fluorinated (-111)-oriented slab of monoclinic HfO2 with 18.3 × 10¹⁴ fluorine atoms per cm², ligand transfer F* + TiCl4 → Cl* + TiFCl3, which hands Cl to a top Hf atom (originally bonded to 5 F and 3 O; already with 1 Cl in place of as many F), 1.31 nm² supercell
functional: r2SCAN+rVV10
remark: the ligand ends on another atom; the starting surface has a lower form; the surface is metastable, as it has a lower form
Cl-Hf distance in the product between the atoms that were meant to bond: 4.20 Å